DFT results

[LDA] rhombohedral CdSnS3 (R3m, no. 160), atomically thin sheet, 2-layer-thick film: computed band gap E_g = 0.00 eV
[GGA-PBE] AsP, film with its surfaces parallel to the (11-20) planes, ~9 Å thick, outermost As replaced by Si: DOS near E_F (about ±0.2 eV) = 0.524 states/eV per atom
[GGA-PBE] (11-20)-oriented wurtzite lithium chloride surface, 5.9 Å thick film: average nearest-neighbor distance = 2.318 Å, z_max − z_min of the slab's atomic positions = 3.994 Å, min. internuclear distance = 2.293 Å
[GGA-PBEsol] Ta2WNb3C3N3 (P31m), neutral N interstitial, 36-atom cell, from the pure elements: energy of formation = 3.02 eV
[SevenNet-0 (machine-learned potential)] MnCoB2 (Pmc21): V/N = 8.0 Å3/atom
[PET-MAD-S 1.6+D3(BJ) (machine-learned potential)] hexagonal MoSSe (P-6m2, no. 187), V(Mo)^0 defect (next to 6 Se), 24-atom supercell, referenced to the pure elements: energy of formation = 5.00 eV
[GGA-PBE] orthorhombic GeSiO4 (Cmmm, no. 65), Si(Ge)^0 defect, 24-atom supercell, referenced to the pure elements: energy of formation = -2.94 eV
[mBJ] NaCrSe2 (R-3m), Cd substituting for Na, 1 in 7: computed largest E_g near the Fermi energy = 1.325 eV, computed ε(lowest unoccupied) − ε(highest occupied) = 0.213 eV
[r²SCAN] (11-20)-oriented rhombohedral Al4P3As surface (R3m, no. 160), 9.8 Å thick film: CBM depth below vacuum = 4.66 eV
[PBE+D3(BJ)] monoclinic Bi2Sb4Te9 (C2/m, no. 12), atomically thin sheet, 2-layer-thick film: average nearest-neighbor distance = 3.031 Å, thickness between the outermost atoms = 17.61 Å, average interlayer spacing = 10.09 Å
[rSCAN] tetragonal VTaC2 (P4/mmm, no. 123), v(V)^0 defect, calculated in a cell of 32 atoms: DOS near E_F (about ±0.4 eV) = 0.427 states/eV per atom
[rev-vdW-DF2] trigonal Mo2SeTe3 (P3m1, no. 156), V(Se)^0 defect, calculated in a cell of 24 atoms: net spin magnetisation per cell = 0.029 Bohr magnetons, max. atomic spin moment m_s = 0.008 Bohr magnetons
[GGA-PBEsol] cubic CsKAgSbCl6 (F-43m, no. 216): computed band gap E_g = 1.25 eV
[PBEsol+D3(BJ)] boron nitride, Ge(N) defect in a sheet, 1 out of 16: computed largest E_g near the Fermi energy = 2.578 eV, computed ε(lowest unoccupied) − ε(highest occupied) = 0.539 eV
[r²SCAN] (11-20)-oriented ilmenite sodium metaantimonate surface (R-3, no. 148), 5.3 Å thick film (remark: doubtful: the cells may differ in a second way, such as a distortion that only some of them made, so their differences needn't come from the stated change): computed band gap E_g = 2.87 eV; vs experiment: bulk NaSbO3 (ilmenite, R-3): band gap = 3.6 eV
[GGA-PBE] MgZnF4, (100) film, about 13 Å thick ({110} on the underlying tetragonal axes), with Cl for the outermost F: computed direct gap E_g,dir = 1.475 eV
[TPSS] akimotoite (magnesium metasilicate) (R-3, no. 148), (0001) surface plane, 9.1 Å thick film: computed band gap E_g = 4.22 eV; vs experiment: bulk MgSiO3 (enstatite, Pbca): band gap = 8.8 eV (300 K, normal-incidence specular reflectance)
[r²SCAN] CdH2O2, N substituting for O in a sheet, 1 in 14 (remark: doubtful): net spin magnetisation per cell = 1 Bohr magnetons
[GGA-PBEsol] BaSnS2, film with its surfaces parallel to the (010) planes, ~12 Å thick, outermost Ba replaced by Sr: valence band maximum below the vacuum level = 4.07 eV
[GGA-PBE] (11-20)-oriented rhombohedral Pb2SeTe surface (R-3m, no. 166), 6.7 Å thick film: E_vac − E_F = 4.33 eV
[GGA-PBE] (11-20)-oriented trigonal HfZrVN3 surface (P3m1, no. 156), 9.5 Å thick film (remark: doubtful): surface energy = 2.23 J/m²
[GGA-PBEsol] trigonal In4Al2PSb5 (P3m1, no. 156), Te(Sb) defect (site 1 of 5), 1 out of 15: substitution energy = 0.02 eV
[r2SCAN+rVV10] MoP (P-6m2), (11-20) surface, 8.0 Å film (remark: doubtful: it includes the strain energy of another functional's geometry): surface energy = 2.89 J/m²
[r²SCAN] trigonal CsRbZrF6 (P-3m1, no. 164): a = 6.276 Å, c-axis length = 9.722 Å, calculated density = 4.242 g/cm³, average nearest-neighbor distance = 2.237 Å, mean interatomic distance between cesium and its 12 nearest neighbouring atoms = 3.138 Å
[GGA-PBEsol] (10-10)-oriented NiAs-type chromium(II) telluride surface, 7.0 Å thick film: E_vac − E_F = 4.48 eV
[GGA-PBE] (11-20)-oriented rhombohedral MgZnO2 surface (R3m, no. 160), 9.7 Å thick film (remark: doubtful: it includes the strain energy of another functional's geometry): surface energy = 1.13 J/m²
[SevenNet-l3i5 (machine-learned potential)] ScInO3 (R3c): bulk modulus B_0 = 160 GPa
[GGA-PBEsol] trigonal Ge2SiC (P3m1, no. 156): DOS near E_F (about ±0.4 eV) = 0.178 states/eV per atom
[HSE] trigonal GeSiCSn (P3m1, no. 156): computed band gap E_g = 0.00 eV
[GGA-PBEsol] tetragonal SrC2 (I4/mmm), neutral C vacancy, 24-atom cell, C-rich (remark: doubtful: it includes the strain energy of another functional's geometry): energy of formation = 3.12 eV
[GGA-PBE] BaSi2 (P6/mmm), (11-20) surface, 4.1 Å film: DOS near E_F (about ±0.2 eV) = 0.384 states/eV per atom
[PBE+D3(BJ)] rhombohedral MoPBr (R3m, no. 160), atomically thin sheet, 4-layer-thick film: cleavage energy = 1.14 J/m²